OH-covered a-SiO<sub>2</sub> with 4.1 OH nm⁻², reaction O-H* + (O)2WCl3* → (O)3WCl2* + HCl (later ligand exchange; following O-H* + WCl5 → O-WCl4* + HCl and then O-H* + O-WCl4* → (O)2WCl3* + HCl; the grafted W is bonded to two O of the surface), periodic surface cell, 1.45 nm² by HSE06-D3(BJ)//r²SCAN+rVV10 (remark: r2SCAN+rVV10 missed its lab check on barriers; may be largely strain; one patch of a glass that a learned potential made) → activation energy 1.32 eV, ΔE‡_rev (adsorbed products) 0.49 eV
amorphous HfO<sub>2</sub> film surface with an areal OH density of 6.7/nm², reaction [C4H9S]* + Hf(OtBu)4 → OtBu* + [C4H9S]Hf(OtBu)3 (Hf(OtBu)4 = tetrakis(tert-butoxo)hafnium) at a full inhibitor layer of butanethiol (bound by BuSH + OH* → C4H9S* + H2O; 3.3 per nm²), simulation cell cross-section 1.19 nm² by HSE06-D3(BJ)//r²SCAN+rVV10 (remark: not checked against measurements; crowded by its periodic images; from a constrained structure, not a true saddle; one patch of a glass that a learned potential made) → E<sub>a</sub> from the adsorbed state 2.10 eV
otherwise passivated Si(001)-(2×1):H surface, reaction Ga(C2H5)2* → GaH(C2H5)* + C2H4(g) (β-hydride elimination; the group's β H atom goes to the Ga atom that bore the alkyl) at the two atoms of one dimer (Si-Ga(C2H5)2 and Si-H), slab area 2.36 nm² per cell by HSE06-D3(BJ)//r²SCAN+rVV10 with a ωB97M-V cluster correction (remark: not checked against measurements; the products lie above the transition state; the saddle covers only part of the step) → activation barrier (from the start of the path) 1.54 eV, overall barrier height including desorption, max(E<sub>j</sub> − E<sub>i</sub>) over all states i and later states j 1.54 eV
otherwise adsorbate-free Si<sub>0.25</sub>Ge<sub>0.75</sub>(001) 2×1 surface, epitaxially strained to Si (−3.0%), reaction Cl* + H* → HCl(g) (recombinative desorption) at neighbouring atoms of two dimers in one row (Si-Cl and Si-H), periodic surface cell, 2.36 nm² by r²SCAN+rVV10 (remark: this method missed its lab check on barriers; a state with two lone dangling bonds may have a lower, spin-polarized form; one random arrangement of the alloy; the saddle may be that of another motion) → activation energy 2.32 eV, ΔE‡_rev (adsorbed products) 0.06 eV, energetic span δE, max(E<sub>j</sub> − E<sub>i</sub>) with state j after state i, desorption included 2.65 eV
clean ruthenium (0001) surface, reaction [C4H8S]H* + RuO4 → [C4H8S]ORuO2(OH)* at a full inhibitor layer of butanethiol (bound by BuSH → C4H9S* + ½ H2; 5.7 per nm²), simulation cell cross-section 1.57 nm² by r²SCAN+rVV10 (remark: not checked against measurements; the adsorbed precursor is ionized, so this holds only at about one per cell) → E<sub>a</sub> from the adsorbed state 1.36 eV
amorphous Al2O3 with 7.2 OH per nm², reaction BCl3 → BCl2* + Cl*, 1.11 nm² cell by HSE06-D3(BJ)//r²SCAN+rVV10 (remark: r2SCAN+rVV10 missed its lab check on barriers; includes a surface proton's move; one patch of a glass that a learned potential made; other bonds change too; the slab has a lower form) → E<sub>a</sub> from the adsorbed state 0.46 eV
H-terminated Si<sub>0.5</sub>Ge<sub>0.5</sub>(100)-(2×1) with one H per dimer atom, reaction Si-H* + AlMe2(OiPr) → Si-AlMe(OiPr)* + CH4 (ligand exchange on a hydrogen-ended surface), periodic surface cell, 1.22 nm² by r²SCAN+rVV10 (remark: not checked against measurements; one random arrangement of the alloy) → activation barrier from the adsorbed state 1.11 eV, apparent barrier referenced to separated reactants 0.52 eV, ΔE‡_rev (adsorbed products) 1.54 eV, energetic span δE, max(E<sub>j</sub> − E<sub>i</sub>) with state j after state i, desorption included 1.11 eV
hydroxylated β-Ga2O3(010), with 5.8 terminal OH and 5.8 bridging OH per nm², reaction OH* + aniline → NHPh* + H2O (surface group's replacement), 1.37 nm² cell by ωB97M-V//r²SCAN+rVV10 (remark: not checked against measurements; a higher saddle may lie on the way; the barrier may be largely the molecule's release from another site) → activation barrier from the adsorbed state 1.13 eV, apparent barrier referenced to separated reactants -0.21 eV, ΔE‡_rev (adsorbed products) 0.15 eV, energetic span δE, max(E<sub>j</sub> − E<sub>i</sub>) with state j after state i, desorption included 1.50 eV
bare W(110), reaction IMe → C5H7N2* + H* (by C-H scission; IMe = 1,3-dimethylimidazol-2-ylidene), 1.13 nm² cell by rev-vdW-DF2//r²SCAN+rVV10 (remark: r2SCAN+rVV10 missed its lab check on barriers) → E<sub>a</sub> from the adsorbed state 1.02 eV, transition-state energy referenced to the reactants at infinite separation -2.61 eV
GaN(0001) with adsorbed H, reaction NH3(g) + H* → NH2* + H2(g) (exchange with a surface group; the molecule's H atom bonds to the surface group's H atom, and the rest of the molecule stays on the surface) at a surface Ga atom, 3/4 ML H, 1.05 nm² supercell by HSE06-D3(BJ)//r²SCAN+rVV10 (remark: not checked against measurements) → activation barrier from the adsorbed state 1.80 eV, apparent barrier referenced to separated reactants -0.20 eV, ΔE‡_rev (adsorbed products) 0.42 eV
wurtzite CoO(0001) with 5.7 bridging OH per nm² (a model of native cobalt oxide), reaction Ru(EtCp)2 → Ru(EtCp)* + EtCp* (Ru(EtCp)2 = bis(ethylcyclopentadienyl)ruthenium), simulation cell cross-section 1.40 nm² by r²SCAN+rVV10 (remark: this method missed its lab check on barriers; a lower path may exist; the saddle covers only part of the step) → E<sub>a</sub> from the adsorbed state 2.38 eV, transition-state energy referenced to the reactants at infinite separation 1.33 eV
otherwise clean Si(001)-2×1, with one P atom in the nearest like top site that isn't bonded to the site, reaction BH2* → BH* + H* (decomposition of an adsorbed fragment; the group's H moves to a surface Si atom that is three or more bonds from its site, and its B atom bonds to a surface Si atom that is two bonds from its site) at the two atoms of one dimer (Si-BH2 and Si-H), 2.36 nm² cell by r²SCAN+rVV10 (remark: this method missed its lab check on barriers; a bare dimer is flat rather than buckled in some state; its electronic state is in doubt; the surface rearranged as it relaxed) → activation energy 1.72 eV, reverse reaction barrier 2.29 eV
clean (100)-oriented TiN surface, reaction HexSH → SH* + C6H13* (HexSH = hexanethiol), simulation cell cross-section 1.16 nm² by optB88-vdW//r²SCAN+rVV10 (remark: r2SCAN+rVV10 missed its lab check on barriers; crowded by its periodic images) → E<sub>a</sub> from the adsorbed state 1.00 eV, transition-state energy referenced to the reactants at infinite separation -0.32 eV
OH/4H-SiC(0001) (1 OH per surface Si site), etch step (*C)3Si(OH) + HBr(g) → (*C)2SiBr(OH) + *CH (HBr breaking the Si-C back bond), supercell cross-section 0.98 nm² by rev-vdW-DF2//r²SCAN+rVV10 (remark: r2SCAN+rVV10 missed its lab check on barriers; on the hexagonally stacked one of this polytype's two terraces) → energy barrier from the adsorbed reactants to the transition state 3.63 eV, ΔE‡ measured from the separated reactants 3.35 eV, reverse activation barrier measured from an intermediate state 0.61 eV, overall barrier height (largest energy of any state relative to any preceding state) 3.63 eV
non-crystalline Si<sub>3</sub>N<sub>4</sub> with surface concentrations [NH<sub>2</sub>] = 4.3 nm⁻² and [NH] = 4.3 nm⁻², etch step (*N)2(*NH)Si(NH2) + HF(g) → (*N)2SiF(NH2)···*NH2 (HF adding across the Si-N back bond (to *NH), with a neighbouring group of the surface as the proton's relay), at the Si that starts bonded to N at 1.71, N at 1.71, N at 1.81 and N at 1.85 Å, 1.16 nm² cell by rev-vdW-DF2//r²SCAN+rVV10 (remark: r2SCAN+rVV10 missed its lab check on barriers; a higher saddle may lie on the way; its edge-sharing tetrahedra may be unusually reactive; one patch of a glass that a learned potential made; one site of one small amorphous model; the saddle covers only a later part of the step; the surface is metastable, as it has a lower form) → activation energy relative to the start of the reaction path 1.47 eV, ΔE‡ measured from the separated reactants 0.55 eV
Cu<sub>2</sub>O(100) with 5.6×10¹⁴ cm⁻² bridging OH (copper native oxide model), reaction Ru(EtCp)(NC4H4) → C11H12NRu* + H* (by C-H scission; Ru(EtCp)(NC4H4) = (ethylcyclopentadienyl)(pyrrolyl)ruthenium), simulation cell cross-section 1.43 nm² by r²SCAN+rVV10 (remark: this method missed its lab check on barriers) → E<sub>a</sub> from the adsorbed state 1.57 eV, transition-state energy referenced to the reactants at infinite separation 0.39 eV